Calculated properties

Crystal & Space group & Functional & Calculated E$_{g}$,dir^TASK − E$_{g}$,fund^TASK [eV] \\
\hline
PtZrSe$_{2}$S$_{2}$ & P$\bar{3}$m1, trigonal & TASK & 0.49 \\
HgMoO4 & C2/c & TASK & 0.27 \\
Pd$_{2}$Se$_{3}$Cl & P$\bar{1}$, triclinic & TASK & 0.02 \\
NaAlS2 & R-3m & TASK & 0.59 \\
chalcopyrite-type LiPN$_{2}$ & - & TASK & 0.90 \\
double perovskite BYNO & - & TASK & 0.00 \\
α-LiAlSi$_{2}$O$_{6}$ & - & TASK & 0.08 \\
AgCSO3F3 & R-3 & TASK & 0.56 \\
silver sulfide (Ag$_{2}$S) & Cmcm, orthorhombic & TASK & 0.31 \\
Li$_{2}$SiS$_{3}$ & Cmc2$_{1}$, orthorhombic & TASK & 0.13 \\
LiRhSiO4 & Imma, #74 & TASK & 0.00 \\
silver dicyanamide (AgC$_{2}$N$_{3}$) & P3$_{1}$21, trigonal & TASK & 0.00 \\